DFT results

A (11-20) slab of Hf1 N2 Ta1 (space group P-6m2) (thickness t = 4.6 Å) was studied in vdW-DF2 (remark: doubtful: it includes the strain energy of another functional's geometry), where its surface energy σ equals 2.05 J/m^2.
A (110) slab of NaCl-type SnSe (thickness t = 14.9 Å) was studied in DFT (PBEsol), where its surface energy σ equals 0.44 J/m^2.
Within optB86b-vdW, the (100) surface of HfGeO4 (space group Cmmm) (6.6 Å film) (remark: doubtful: it includes the strain energy of another functional's geometry) is found to have a surface energy σ of 1.01 J/m^2.
A (11-20) slab of C1 Ga2 O1 (space group P3m1) (thickness t = 8.3 Å) was studied in PBE+D3(BJ) (remark: doubtful: it includes the strain energy of another functional's geometry), where its surface energy σ equals 1.34 J/m^2.
Within DFT (PBE), a (010) slab of Pt6 S1 Te5 (space group Cm) (thickness t = 17.5 Å) (remark: doubtful: it includes the strain energy of another functional's geometry) is found to have a surface energy σ of 0.89 J/m^2.
Within PET-OMat-S (machine-learned potential), the (11-20) surface of CrSe (space group P63/mmc) (3.7 Å film) (remark: not the ground state) is found to have a surface energy σ of 0.21 J/m^2.
Within PBE+D3, a (10-10) slab of wurtzite GaN (space group P6_3mc) (thickness t = 8.4 Å) (remark: doubtful: it includes the strain energy of another functional's geometry) is found to have a surface energy σ of 1.90 J/m^2.
A (001) slab of C49 TiSi2 (space group Cmcm) (thickness t = 3.6 Å) was studied in DFT (PBE) (remark: doubtful: it includes the strain energy of another functional's geometry), where its surface energy σ equals 1.78 J/m^2.